Computed values

[r2SCAN+rVV10] one Ti adatom on freestanding perfect 1H-WSe2 monolayer with the in-plane lattice expanded by 4% biaxially, where the atom settles on the sheet (remark: the spin state depends on the k-mesh): Hirshfeld moment on Ti = 2.15 Bohr magnetons, net magnetic moment (spin) = 2 Bohr magnetons